First-principles data

Q: What does r2SCAN+rVV10 give for the europium gallium silicide Eu2GaSi in Amm2, #38?
A: The ΔHf is -0.63 eV/atom.